r²SCAN predicts that Pb2NiUS5 (Cmc21) has a Bader volume averaged over Pb sites of 24.3 Å3, a Bader volume averaged over Ni sites of 12.5 Å3, a Bader volume averaged over U sites of 18.8 Å3 and a Bader volume averaged over S sites of 26.4 Å3.
r²SCAN gives Au1 In1 Sc1 (P-62c) a calculated bandgap of 0.00 eV.